Relaxed structures from a DFT study of interstitial F at the coincidence interface of B20 CoSi(001) with Ti(0001)

They can include metastable forms and reference structures, such as a clean host or a free molecule. Learned potentials proposed many of the starting structures, and made any amorphous part.

A slab (Co72FSi72Ti60, net moment 19.3 μB), relaxed in r2SCAN with the first 39 atoms held:
205
Lattice="8.7644 0 0 -4.3822 13.1466 0 0 0 33.56" pbc="T T F"
Ti 4.428 11.947 12.849
Ti 0.111 4.222 12.916
Ti 4.551 6.603 12.919
Ti 4.497 1.356 13.08
Ti 0.084 9.249 13.068
Ti 2.911 4.484 13.382
Ti -1.334 6.698 13.352
Ti -2.708 9.281 13.414
Ti 7.466 1.507 13.534
Ti 1.796 1.921 13.504
Ti 6.134 4.07 13.548
Ti 3.014 9.566 13.54
Ti 1.827 7.018 13.574
Ti 1.752 12.111 13.559
Ti -1.797 12.254 13.624
Si -0.18 3.221 15.232
Si 4.22 3.202 15.201
Co 0.727 5.451 15.152
Co 5.112 5.558 15.16
Si 4.209 7.787 15.181
Co 0.829 9.996 15.248
Co 0.681 0.978 15.3
Co 5.21 1.097 15.277
Si -0.12 7.792 15.267
Co 5.079 10.062 15.31
Si 4.046 12.08 15.295
Si -0.081 12.095 15.434
Si 2.914 1.052 15.899
Si -1.48 5.448 15.858
Si 2.891 5.506 15.888
Si -1.456 9.915 15.897
Co 2.01 3.299 16.046
Co -2.36 7.752 16.024
Co 6.377 3.297 16.123
Co 2.012 7.764 16.122
Si 7.277 1.048 16.164
Si 2.903 9.891 16.159
Co -2.349 12.098 16.213
Co 1.991 12.1 16.318
F -1.492 4.836 5.343
Ti 1.356 3.116 6.541
Ti 0.044 5.658 6.462
Ti 5.783 5.736 6.464
Ti 4.426 8.264 6.532
Ti 1.32 8.379 6.521
Ti -0.01 0.403 6.551
Ti 5.715 0.538 6.55
Ti 4.358 2.976 6.588
Ti 0.01 10.921 6.579
Ti -3.068 11.039 6.554
Ti 7.37 3.204 6.705
Ti 3.009 5.827 6.803
Ti 2.996 0.549 6.86
Ti -1.393 8.52 6.866
Ti 2.97 11.115 6.872
Ti -1.456 6.467 8.61
Ti 7.289 1.231 8.666
Ti 1.282 1.515 8.721
Ti 2.921 3.829 8.667
Ti 5.682 4.134 8.687
Ti 1.277 6.793 8.677
Ti 2.916 9.071 8.654
Ti -3.124 9.437 8.723
Ti -1.482 11.714 8.723
Ti 1.245 12.075 8.754
Ti 0.151 4.186 8.935
Ti 4.599 6.797 8.95
Ti 4.543 12.078 9.046
Ti 4.541 1.532 9.06
Ti 0.189 9.472 9.05
Ti 2.841 5.701 10.835
Ti 7.211 3.019 10.948
Ti -1.575 8.267 10.906
Ti 2.749 10.905 10.91
Ti 2.795 0.41 11.013
Ti 6.251 0.418 11.146
Ti 1.83 3.106 11.072
Ti 6.25 5.615 11.066
Ti 0.196 6.138 11.1
Ti 1.825 8.329 11.122
Ti -2.557 10.915 11.143
Ti 0.164 0.891 11.164
Ti 4.495 3.488 11.211
Ti 4.472 8.731 11.16
Ti 0.092 11.414 11.273
Co 4.208 6.795 17.34
Co -0.154 2.401 17.425
Co 4.192 2.366 17.384
Si 0.703 4.635 17.39
Si 5.064 4.641 17.401
Co -0.188 6.769 17.355
Si 5.096 9.033 17.445
Si 0.698 0.237 17.53
Si 5.06 0.257 17.549
Si 0.688 9.016 17.477
Co -0.199 11.127 17.488
Co 4.214 11.191 17.508
Si 2.067 2.446 18.24
Si 2.067 6.808 18.227
Si 6.438 6.813 18.188
Si 6.438 2.445 18.282
Co -1.435 4.572 18.285
Co 2.941 4.585 18.274
Co -1.449 8.947 18.324
Co 2.948 8.951 18.348
Si -2.322 11.182 18.319
Co 2.942 0.196 18.366
Co 7.322 0.207 18.408
Si 2.07 11.191 18.373
Co 0.751 1.141 19.632
Co 5.109 1.138 19.64
Si 4.244 3.276 19.64
Co 0.738 5.498 19.564
Co 5.125 5.504 19.559
Si -0.134 7.624 19.634
Si 4.263 7.63 19.637
Co 0.734 9.861 19.635
Co 5.122 9.864 19.631
Si -0.128 3.276 19.65
Si -0.136 12.021 19.705
Si 4.26 12.028 19.71
Si -1.5 5.454 20.439
Si 2.885 5.455 20.438
Si 2.876 1.08 20.496
Si 7.259 1.083 20.508
Co 2.017 3.323 20.513
Co 6.39 3.32 20.516
Co -2.37 7.678 20.507
Co 2.008 7.678 20.508
Si -1.499 9.816 20.483
Si 2.886 9.816 20.498
Co -2.368 12.072 20.552
Co 2.007 12.074 20.566
Co -0.182 2.403 21.804
Co 4.195 2.404 21.805
Si 0.69 4.637 21.837
Si 5.07 4.637 21.837
Co -0.185 6.764 21.791
Co 4.199 6.764 21.788
Co -0.188 11.143 21.825
Co 4.197 11.147 21.826
Si 0.69 0.255 21.87
Si 5.066 0.255 21.874
Si 0.691 8.998 21.859
Si 5.076 8.999 21.858
Co 2.928 0.206 22.736
Co 7.312 0.207 22.737
Si 2.057 2.449 22.665
Si 6.439 2.45 22.667
Co -1.451 4.587 22.711
Co 2.931 4.587 22.712
Si 2.062 6.817 22.654
Si 6.443 6.817 22.654
Co -1.453 8.959 22.727
Co 2.929 8.958 22.728
Si -2.321 11.201 22.682
Si 2.061 11.2 22.686
Co 0.749 1.135 24.005
Co 5.13 1.135 24.005
Co 0.747 5.511 23.989
Co 5.129 5.511 23.989
Co 0.748 9.888 24.005
Co 5.13 9.889 24.004
Si -0.143 3.273 24.067
Si 4.239 3.273 24.067
Si -0.142 7.644 24.064
Si 4.242 7.644 24.064
Si -0.142 12.032 24.079
Si 4.241 12.033 24.079
Si 2.872 1.067 24.889
Si 7.255 1.067 24.89
Co 1.992 3.296 24.891
Co 6.374 3.296 24.891
Si -1.509 5.447 24.876
Si 2.873 5.447 24.876
Co -2.39 7.671 24.889
Co 1.992 7.672 24.889
Si -1.508 9.826 24.888
Si 2.875 9.825 24.888
Co -2.39 12.056 24.901
Co 1.992 12.056 24.901
Co -0.149 2.364 26.171
Co 4.233 2.364 26.171
Co -0.148 6.74 26.167
Co 4.234 6.741 26.166
Co -0.148 11.123 26.178
Co 4.234 11.123 26.177
Si 0.722 0.216 26.438
Si 5.104 0.216 26.438
Si 0.723 4.598 26.432
Si 5.105 4.598 26.431
Si 0.724 8.974 26.435
Si 5.106 8.975 26.434
Co 2.91 0.155 27.013
Co 7.292 0.155 27.013
Co -1.471 4.538 27.005
Co 2.911 4.538 27.005
Co -1.47 8.915 27.01
Co 2.912 8.915 27.01
Si 2.091 2.366 27.055
Si 6.473 2.366 27.055
Si 2.092 6.743 27.051
Si 6.475 6.743 27.051
Si -2.29 11.124 27.061
Si 2.093 11.124 27.061

A slab (Co72FSi72Ti60, net moment 19.4 μB), relaxed in r2SCAN with the first 39 atoms held:
205
Lattice="8.7644 0 0 -4.3822 13.1466 0 0 0 33.56" pbc="T T F"
Ti 4.428 11.947 12.849
Ti 0.111 4.222 12.916
Ti 4.551 6.603 12.919
Ti 4.497 1.356 13.08
Ti 0.084 9.249 13.068
Ti 2.911 4.484 13.382
Ti -1.334 6.698 13.352
Ti -2.708 9.281 13.414
Ti 7.466 1.507 13.534
Ti 1.796 1.921 13.504
Ti 6.134 4.07 13.548
Ti 3.014 9.566 13.54
Ti 1.827 7.018 13.574
Ti 1.752 12.111 13.559
Ti -1.797 12.254 13.624
Si -0.18 3.221 15.232
Si 4.22 3.202 15.201
Co 0.727 5.451 15.152
Co 5.112 5.558 15.16
Si 4.209 7.787 15.181
Co 0.829 9.996 15.248
Co 0.681 0.978 15.3
Co 5.21 1.097 15.277
Si -0.12 7.792 15.267
Co 5.079 10.062 15.31
Si 4.046 12.08 15.295
Si -0.081 12.095 15.434
Si 2.914 1.052 15.899
Si -1.48 5.448 15.858
Si 2.891 5.506 15.888
Si -1.456 9.915 15.897
Co 2.01 3.299 16.046
Co -2.36 7.752 16.024
Co 6.377 3.297 16.123
Co 2.012 7.764 16.122
Si 7.277 1.048 16.164
Si 2.903 9.891 16.159
Co -2.349 12.098 16.213
Co 1.991 12.1 16.318
F -0.107 4.024 5.283
Ti 1.324 3.051 6.444
Ti 5.725 0.503 6.54
Ti 4.399 2.981 6.538
Ti 0.109 5.644 6.514
Ti 5.668 5.749 6.519
Ti 4.396 8.285 6.534
Ti 1.321 8.396 6.529
Ti -3.065 11.016 6.549
Ti 0.035 0.353 6.59
Ti -0.008 10.915 6.579
Ti 3.008 0.561 6.844
Ti 7.364 3.163 6.793
Ti -1.381 8.467 6.846
Ti 2.981 5.864 6.893
Ti 2.966 11.114 6.878
Ti 2.906 3.799 8.621
Ti -1.466 6.42 8.604
Ti 7.292 1.173 8.673
Ti 1.283 1.523 8.722
Ti 5.636 4.143 8.707
Ti 1.243 6.826 8.722
Ti 2.91 9.077 8.668
Ti -3.111 9.424 8.713
Ti -1.497 11.728 8.713
Ti 1.226 12.065 8.755
Ti 4.563 1.547 9.039
Ti 0.2 4.187 8.96
Ti 4.6 6.815 8.99
Ti 0.169 9.477 9.056
Ti 4.547 12.058 9.065
Ti 2.833 5.689 10.818
Ti 7.205 3.012 10.914
Ti -1.58 8.254 10.901
Ti 2.74 10.915 10.916
Ti 2.803 0.41 11.007
Ti 1.843 3.099 11.068
Ti 6.259 5.61 11.082
Ti 0.197 6.146 11.12
Ti 1.829 8.335 11.133
Ti -2.551 10.914 11.142
Ti 6.253 0.417 11.151
Ti 0.171 0.894 11.172
Ti 4.497 3.493 11.215
Ti 4.473 8.745 11.166
Ti 0.089 11.414 11.276
Co 4.208 6.795 17.34
Co -0.154 2.401 17.425
Co 4.192 2.366 17.384
Si 0.703 4.635 17.39
Si 5.064 4.641 17.401
Co -0.188 6.769 17.355
Si 5.096 9.033 17.445
Si 0.698 0.237 17.53
Si 5.06 0.257 17.549
Si 0.688 9.016 17.477
Co -0.199 11.127 17.488
Co 4.214 11.191 17.508
Si 2.067 2.446 18.24
Si 2.067 6.808 18.227
Si 6.438 6.813 18.188
Si 6.437 2.445 18.281
Co -1.435 4.572 18.285
Co 2.941 4.585 18.274
Co -1.449 8.947 18.324
Co 2.948 8.951 18.348
Si -2.322 11.182 18.319
Co 2.942 0.196 18.366
Co 7.321 0.207 18.408
Si 2.07 11.191 18.373
Co 0.751 1.141 19.632
Co 5.109 1.138 19.64
Si 4.244 3.276 19.64
Co 0.738 5.498 19.564
Co 5.125 5.503 19.559
Si -0.134 7.624 19.634
Si 4.263 7.63 19.637
Co 0.734 9.861 19.635
Co 5.122 9.864 19.631
Si -0.128 3.276 19.65
Si -0.136 12.021 19.704
Si 4.26 12.028 19.71
Si -1.5 5.454 20.439
Si 2.885 5.455 20.438
Si 2.876 1.08 20.496
Si 7.259 1.083 20.508
Co 2.017 3.323 20.513
Co 6.39 3.32 20.516
Co -2.37 7.678 20.507
Co 2.008 7.678 20.508
Si -1.499 9.816 20.483
Si 2.886 9.816 20.498
Co -2.368 12.072 20.552
Co 2.007 12.074 20.566
Co -0.182 2.403 21.804
Co 4.195 2.404 21.805
Si 0.69 4.637 21.837
Si 5.07 4.637 21.837
Co -0.185 6.764 21.791
Co 4.199 6.764 21.788
Co -0.188 11.143 21.825
Co 4.197 11.147 21.826
Si 0.69 0.255 21.87
Si 5.066 0.255 21.874
Si 0.691 8.998 21.859
Si 5.076 8.999 21.858
Co 2.928 0.206 22.736
Co 7.312 0.206 22.737
Si 2.057 2.449 22.665
Si 6.439 2.45 22.667
Co -1.451 4.587 22.711
Co 2.931 4.587 22.712
Si 2.062 6.817 22.654
Si 6.443 6.817 22.654
Co -1.453 8.959 22.727
Co 2.929 8.958 22.728
Si -2.322 11.201 22.682
Si 2.061 11.2 22.686
Co 0.749 1.135 24.005
Co 5.13 1.135 24.005
Co 0.747 5.511 23.989
Co 5.129 5.511 23.989
Co 0.748 9.888 24.005
Co 5.13 9.888 24.004
Si -0.143 3.272 24.067
Si 4.239 3.273 24.067
Si -0.142 7.644 24.064
Si 4.241 7.644 24.064
Si -0.143 12.032 24.079
Si 4.241 12.032 24.079
Si 2.872 1.067 24.889
Si 7.255 1.067 24.89
Co 1.992 3.296 24.891
Co 6.374 3.296 24.891
Si -1.509 5.447 24.876
Si 2.873 5.447 24.876
Co -2.39 7.671 24.889
Co 1.992 7.672 24.889
Si -1.508 9.826 24.888
Si 2.875 9.825 24.888
Co -2.39 12.056 24.901
Co 1.992 12.056 24.901
Co -0.149 2.364 26.171
Co 4.233 2.364 26.171
Co -0.148 6.74 26.167
Co 4.234 6.74 26.166
Co -0.148 11.123 26.178
Co 4.234 11.123 26.177
Si 0.722 0.216 26.438
Si 5.104 0.216 26.438
Si 0.723 4.598 26.432
Si 5.105 4.598 26.431
Si 0.724 8.974 26.435
Si 5.106 8.974 26.434
Co 2.91 0.155 27.013
Co 7.292 0.155 27.013
Co -1.471 4.538 27.005
Co 2.911 4.538 27.005
Co -1.47 8.915 27.01
Co 2.912 8.915 27.01
Si 2.091 2.366 27.055
Si 6.473 2.366 27.055
Si 2.092 6.743 27.051
Si 6.474 6.743 27.051
Si -2.29 11.124 27.061
Si 2.093 11.124 27.061

A slab (Co72FSi72Ti60, net moment 20.8 μB), relaxed in r2SCAN with the first 39 atoms held:
205
Lattice="8.7644 0 0 -4.3822 13.1466 0 0 0 33.56" pbc="T T F"
Ti 4.428 11.947 12.849
Ti 0.111 4.222 12.916
Ti 4.551 6.603 12.919
Ti 4.497 1.356 13.08
Ti 0.084 9.249 13.068
Ti 2.911 4.484 13.382
Ti -1.334 6.698 13.352
Ti -2.708 9.281 13.414
Ti 7.466 1.507 13.534
Ti 1.796 1.921 13.504
Ti 6.134 4.07 13.548
Ti 3.014 9.566 13.54
Ti 1.827 7.018 13.574
Ti 1.752 12.111 13.559
Ti -1.797 12.254 13.624
Si -0.18 3.221 15.232
Si 4.22 3.202 15.201
Co 0.727 5.451 15.152
Co 5.112 5.558 15.16
Si 4.209 7.787 15.181
Co 0.829 9.996 15.248
Co 0.681 0.978 15.3
Co 5.21 1.097 15.277
Si -0.12 7.792 15.267
Co 5.079 10.062 15.31
Si 4.046 12.08 15.295
Si -0.081 12.095 15.434
Si 2.914 1.052 15.899
Si -1.48 5.448 15.858
Si 2.891 5.506 15.888
Si -1.456 9.915 15.897
Co 2.01 3.299 16.046
Co -2.36 7.752 16.024
Co 6.377 3.297 16.123
Co 2.012 7.764 16.122
Si 7.277 1.048 16.164
Si 2.903 9.891 16.159
Co -2.349 12.098 16.213
Co 1.991 12.1 16.318
Ti 5.706 0.489 6.543
Ti 1.335 3.102 6.51
Ti 0.04 5.629 6.519
Ti 5.709 5.731 6.498
Ti 4.402 8.273 6.532
Ti 1.312 8.391 6.52
Ti -3.07 11.03 6.544
Ti 0.017 0.373 6.56
Ti 4.419 2.982 6.551
Ti -0.002 10.91 6.575
Ti 2.996 0.574 6.847
Ti 7.381 3.211 6.824
Ti 2.995 5.841 6.835
Ti -1.396 8.486 6.84
Ti 2.967 11.113 6.871
Ti 2.922 3.812 8.64
Ti -1.468 6.446 8.615
Ti 7.283 1.191 8.663
Ti 1.275 1.521 8.723
Ti 5.655 4.147 8.717
Ti 1.261 6.804 8.693
Ti 2.906 9.074 8.66
Ti -3.119 9.432 8.711
Ti -1.491 11.725 8.709
Ti 1.232 12.06 8.757
Ti 4.552 1.541 9.046
Ti 0.186 4.184 8.986
Ti 4.595 6.809 8.979
Ti 0.17 9.467 9.048
Ti 4.543 12.067 9.053
Ti 2.836 5.694 10.828
Ti 7.204 3.01 10.928
Ti -1.582 8.262 10.908
Ti 2.744 10.91 10.913
Ti 2.799 0.408 11.007
Ti 6.251 0.415 11.147
Ti 1.845 3.098 11.075
Ti 6.258 5.614 11.08
Ti 0.2 6.151 11.116
Ti 1.826 8.334 11.124
Ti -2.557 10.914 11.139
Ti 0.167 0.893 11.168
Ti 4.497 3.49 11.217
Ti 4.471 8.741 11.163
Ti 0.088 11.411 11.272
Co 4.208 6.796 17.34
Co -0.154 2.4 17.425
Co 4.192 2.366 17.384
Si 0.703 4.635 17.389
Si 5.064 4.641 17.4
Co -0.188 6.769 17.355
Si 5.096 9.034 17.445
Si 0.698 0.236 17.531
Si 5.06 0.257 17.55
Si 0.688 9.017 17.478
Co -0.199 11.127 17.488
Co 4.213 11.191 17.509
Si 2.066 2.445 18.24
Si 2.068 6.809 18.227
Si 6.438 6.814 18.187
Si 6.437 2.444 18.281
Co -1.435 4.572 18.284
Co 2.941 4.585 18.272
Co -1.449 8.948 18.325
Co 2.948 8.953 18.348
Si -2.322 11.182 18.32
Co 2.942 0.195 18.367
Co 7.321 0.206 18.408
Si 2.069 11.192 18.375
Co 0.75 1.139 19.633
Co 5.11 1.136 19.642
Si -0.128 3.275 19.649
Si 4.243 3.275 19.638
Co 0.738 5.498 19.562
Co 5.125 5.504 19.557
Si -0.134 7.626 19.633
Si 4.263 7.631 19.636
Co 0.734 9.863 19.636
Co 5.122 9.866 19.632
Si -0.136 12.021 19.707
Si 4.259 12.027 19.713
Si -1.5 5.455 20.437
Si 2.885 5.455 20.435
Si 2.876 1.078 20.497
Si 7.259 1.081 20.509
Co 2.016 3.322 20.51
Co 6.39 3.319 20.514
Co -2.37 7.68 20.506
Co 2.008 7.679 20.507
Si -1.498 9.818 20.484
Si 2.886 9.818 20.499
Co -2.368 12.071 20.554
Co 2.007 12.074 20.571
Co -0.183 2.401 21.802
Co 4.196 2.404 21.801
Si 0.69 4.637 21.832
Si 5.071 4.637 21.832
Co -0.186 6.765 21.788
Co 4.199 6.765 21.785
Co -0.189 11.144 21.83
Co 4.193 11.147 21.833
Si 0.69 0.251 21.873
Si 5.065 0.254 21.879
Si 0.692 9 21.861
Si 5.076 9.001 21.858
Si 2.062 6.818 22.65
Co 2.927 0.204 22.739
Co 7.315 0.206 22.741
Si 2.058 2.448 22.662
Si 6.436 2.449 22.664
Co -1.45 4.588 22.706
Co 2.931 4.587 22.704
Si 6.444 6.82 22.651
Co -1.451 8.963 22.728
Co 2.929 8.96 22.723
Si -2.324 11.203 22.687
Si 2.06 11.206 22.701
Co 0.747 1.136 24.002
Co 5.125 1.133 24.009
Co 0.746 5.512 23.981
Co 5.13 5.513 23.98
Co 0.747 9.89 24.01
Co 5.127 9.889 24.001
Si -0.141 3.275 24.06
Si 4.237 3.271 24.06
Si -0.143 7.646 24.061
Si 4.241 7.646 24.061
Si -0.144 12.031 24.091
Si 4.229 12.028 24.099
Si 2.869 1.065 24.893
Si 7.255 1.08 24.877
Co 1.994 3.297 24.882
Co 6.372 3.305 24.878
Si 2.876 5.445 24.867
Si -1.508 5.454 24.869
Co -2.391 7.674 24.884
Co 1.991 7.665 24.876
Si -1.512 9.828 24.893
Si 2.876 9.816 24.887
Co 1.986 12.037 24.938
Co -2.401 12.056 24.904
Co -0.134 2.386 26.163
Co 4.232 2.375 26.168
Co -0.143 6.744 26.16
Co 4.241 6.732 26.157
Co -0.157 11.12 26.18
Co 4.203 11.116 26.194
Si 0.715 0.211 26.449
Si 5.087 0.225 26.397
Si 0.725 4.601 26.421
Si 5.109 4.6 26.428
Si 0.737 8.996 26.435
Si 5.112 8.981 26.448
Co 7.293 0.19 26.932
Co 2.905 0.155 27.018
Si 2.089 2.365 27.05
Si 6.482 2.371 27.031
Co -1.468 4.545 26.994
Co 2.914 4.535 26.997
Si 2.091 6.728 27.031
Si 6.479 6.747 27.046
Co -1.465 8.914 27.007
Co 2.929 8.876 26.983
Si -2.31 11.121 27.065
Si 2.096 11.081 27.217
F 1.79 11.246 28.806

A slab (Co72FSi72Ti60, net moment 19.4 μB), relaxed in r2SCAN with the first 39 atoms held:
205
Lattice="8.7644 0 0 -4.3822 13.1466 0 0 0 33.56" pbc="T T F"
Ti 4.428 11.947 12.849
Ti 0.111 4.222 12.916
Ti 4.551 6.603 12.919
Ti 4.497 1.356 13.08
Ti 0.084 9.249 13.068
Ti 2.911 4.484 13.382
Ti -1.334 6.698 13.352
Ti -2.708 9.281 13.414
Ti 7.466 1.507 13.534
Ti 1.796 1.921 13.504
Ti 6.134 4.07 13.548
Ti 3.014 9.566 13.54
Ti 1.827 7.018 13.574
Ti 1.752 12.111 13.559
Ti -1.797 12.254 13.624
Si -0.18 3.221 15.232
Si 4.22 3.202 15.201
Co 0.727 5.451 15.152
Co 5.112 5.558 15.16
Si 4.209 7.787 15.181
Co 0.829 9.996 15.248
Co 0.681 0.978 15.3
Co 5.21 1.097 15.277
Si -0.12 7.792 15.267
Co 5.079 10.062 15.31
Si 4.046 12.08 15.295
Si -0.081 12.095 15.434
Si 2.914 1.052 15.899
Si -1.48 5.448 15.858
Si 2.891 5.506 15.888
Si -1.456 9.915 15.897
Co 2.01 3.299 16.046
Co -2.36 7.752 16.024
Co 6.377 3.297 16.123
Co 2.012 7.764 16.122
Si 7.277 1.048 16.164
Si 2.903 9.891 16.159
Co -2.349 12.098 16.213
Co 1.991 12.1 16.318
F 5.858 3.948 5.292
Ti -0.01 0.385 6.544
Ti 4.495 2.971 6.517
Ti 1.324 3.051 6.499
Ti 0.125 5.611 6.549
Ti 5.693 5.667 6.458
Ti 4.444 8.27 6.531
Ti 1.329 8.387 6.533
Ti -3.076 11.04 6.544
Ti 5.645 0.427 6.566
Ti -0.01 10.89 6.572
Ti 2.951 0.607 6.837
Ti 7.345 3.318 6.761
Ti 2.997 5.879 6.896
Ti -1.391 8.458 6.858
Ti 2.969 11.09 6.865
Ti 7.256 1.237 8.622
Ti 2.907 3.793 8.609
Ti -1.47 6.396 8.595
Ti 1.251 1.522 8.734
Ti 1.249 6.817 8.724
Ti 2.923 9.064 8.658
Ti -3.105 9.451 8.714
Ti -1.479 11.748 8.701
Ti 5.624 4.155 8.76
Ti 1.248 12.057 8.764
Ti 0.194 4.175 8.996
Ti 4.627 6.825 8.983
Ti 4.531 12.08 9.041
Ti 4.529 1.545 9.053
Ti 0.175 9.472 9.053
Ti 2.849 5.688 10.812
Ti 7.201 3.009 10.932
Ti -1.578 8.254 10.891
Ti 2.747 10.907 10.917
Ti 2.788 0.411 11.018
Ti 6.245 0.417 11.138
Ti 1.846 3.097 11.074
Ti 6.266 5.613 11.087
Ti 0.209 6.151 11.126
Ti 1.835 8.334 11.13
Ti -2.558 10.918 11.133
Ti 0.155 0.893 11.162
Ti 4.492 3.489 11.228
Ti 4.478 8.743 11.168
Ti 0.086 11.412 11.271
Co 4.208 6.795 17.34
Co -0.154 2.401 17.425
Co 4.192 2.366 17.384
Si 0.703 4.636 17.39
Si 5.064 4.641 17.401
Co -0.188 6.769 17.355
Si 5.096 9.033 17.445
Si 0.698 0.237 17.53
Si 5.06 0.257 17.549
Si 0.688 9.016 17.477
Co -0.199 11.127 17.488
Co 4.214 11.191 17.508
Si 2.067 2.446 18.24
Si 2.067 6.809 18.227
Si 6.438 6.813 18.188
Si 6.437 2.445 18.282
Co -1.435 4.572 18.285
Co 2.941 4.585 18.274
Co -1.449 8.947 18.324
Co 2.948 8.951 18.348
Si -2.322 11.182 18.319
Co 2.942 0.196 18.366
Co 7.321 0.207 18.408
Si 2.07 11.191 18.373
Co 0.751 1.141 19.632
Co 5.109 1.138 19.64
Si 4.243 3.276 19.64
Co 0.738 5.498 19.564
Co 5.125 5.503 19.559
Si -0.134 7.624 19.634
Si 4.263 7.63 19.637
Co 0.734 9.861 19.634
Co 5.122 9.864 19.631
Si -0.128 3.276 19.65
Si -0.136 12.021 19.705
Si 4.26 12.028 19.71
Si -1.5 5.454 20.439
Si 2.885 5.455 20.438
Si 2.876 1.08 20.496
Si 7.259 1.083 20.508
Co 2.017 3.323 20.513
Co 6.39 3.32 20.516
Co -2.37 7.678 20.507
Co 2.008 7.678 20.508
Si -1.499 9.816 20.483
Si 2.886 9.816 20.498
Co -2.368 12.072 20.552
Co 2.007 12.074 20.566
Co -0.182 2.403 21.804
Co 4.195 2.404 21.805
Si 0.69 4.637 21.837
Si 5.07 4.637 21.837
Co -0.185 6.764 21.791
Co 4.199 6.764 21.789
Co -0.188 11.143 21.825
Co 4.197 11.147 21.826
Si 0.69 0.255 21.87
Si 5.066 0.255 21.874
Si 0.691 8.998 21.859
Si 5.076 8.999 21.858
Co 2.928 0.206 22.737
Co 7.312 0.207 22.737
Si 2.057 2.449 22.665
Si 6.439 2.45 22.667
Co -1.451 4.587 22.711
Co 2.931 4.587 22.712
Si 2.061 6.817 22.654
Si 6.443 6.817 22.654
Co -1.453 8.959 22.727
Co 2.929 8.958 22.728
Si -2.321 11.201 22.682
Si 2.061 11.2 22.686
Co 0.749 1.135 24.005
Co 5.13 1.135 24.005
Co 0.747 5.511 23.989
Co 5.129 5.511 23.989
Co 0.747 9.888 24.005
Co 5.13 9.889 24.004
Si -0.143 3.273 24.067
Si 4.239 3.273 24.067
Si -0.142 7.644 24.064
Si 4.241 7.644 24.064
Si -0.143 12.032 24.079
Si 4.241 12.033 24.079
Si 2.872 1.067 24.889
Si 7.255 1.067 24.89
Co 1.992 3.296 24.891
Co 6.374 3.296 24.891
Si -1.509 5.447 24.876
Si 2.873 5.447 24.876
Co -2.39 7.671 24.889
Co 1.992 7.672 24.889
Si -1.508 9.826 24.888
Si 2.875 9.825 24.888
Co -2.39 12.056 24.901
Co 1.992 12.056 24.901
Co -0.149 2.364 26.171
Co 4.233 2.364 26.171
Co -0.148 6.74 26.167
Co 4.234 6.741 26.166
Co -0.148 11.123 26.178
Co 4.234 11.123 26.177
Si 0.722 0.216 26.438
Si 5.104 0.216 26.438
Si 0.723 4.598 26.432
Si 5.105 4.598 26.431
Si 0.724 8.974 26.435
Si 5.106 8.975 26.434
Co 2.91 0.155 27.013
Co 7.292 0.155 27.013
Co -1.471 4.538 27.005
Co 2.911 4.538 27.005
Co -1.47 8.915 27.01
Co 2.912 8.915 27.01
Si 2.091 2.366 27.055
Si 6.473 2.366 27.055
Si 2.092 6.743 27.051
Si 6.474 6.743 27.051
Si -2.29 11.124 27.061
Si 2.093 11.124 27.061
